DFT results

When SnRuSc (space group P4/nmm) is calculated with r2SCAN meta-GGA, the volume-normalised absorption cross-section of a small spherical particle in water over 400–700 nm is 12 μm²/μm³ and the volume-normalised absorption cross-section of a small spherical particle in water over 700–1350 nm is 6.1 μm²/μm³.
When AlZrMg14 (space group Amm2) is calculated with r2SCAN meta-GGA, the volume-normalised absorption cross-section of a small spherical particle in water over 400–700 nm is 9.7 μm²/μm³ and the volume-normalised absorption cross-section of a small spherical particle in water over 700–1350 nm is 2.4 μm²/μm³.